Simulation summary

crystal, space group, case, functional, computed electronic band gap [eV]
tetragonal B1 Cl1 Cu4 N2, P4/mmm, -, HSEsol, 0.38
trigonal Al2 As1 Ga1 N2, P3m1, -, revPBE, 0.00
cubic Ag2 Nb1 O6 V1, Fm3̄m, on the lattice of Na2VNbO6, B3LYP, 1.83
orthorhombic As4 B2 Ba3, P2₁2₁2₁, at 8 GPa, r²SCAN, 0.95